{"formula": "amorphous phase of InGaZnO4 (270 K/ps quench)", "case": "O atom (bonded to 2 In, 1 Ga and 1 Zn; 3.60 Å from the defect) at interstitial H (charge -1; as a hydroxyl; nearest metals Zn at 2.4 Å, Zn at 2.4 Å, In at 2.5 Å, Ga at 2.6 Å and In at 2.6 Å)", "xc": "HSE06 on r2SCAN geometries", "remark": "such values missed their lab check; a learned potential made the glass; metals trap two of the electrons, and in HSE06 such forms are almost never as stable as charge +1", "¹⁷O QCC (C_Q) [MHz]": -3.48}